Li2SOH2 (Pm)
functional: GGA-PBEsol
energy difference ΔE with respect to the Pmn21 ordered configuration: 23.65 meV/atom

Ga5N4P (I-4m2), +1% biaxial strain in the (001) plane
functional: WC
density of states within about 0.2 eV of the Fermi energy: 0.044 states/eV per atom

Mn7Al2O6 (C2/m, No. 12)
functional: HSE
density of states within about 0.4 eV of the Fermi energy: 0.155 states/eV per atom
spin polarization near E_F: 47.69 %
largest local magnetic moment (spin contribution): 4.266 μ_B

SnSSe (Ima2, No. 46)
functional: optB88-vdW
electron effective mass m*: 0.58 m0